First-principles data

Calculations on Fe2CoNiB4 [Pm] with r²SCAN (remark: doubtful: it includes the strain energy of another functional's geometry) yield a ΔH_f of -0.2 eV/atom.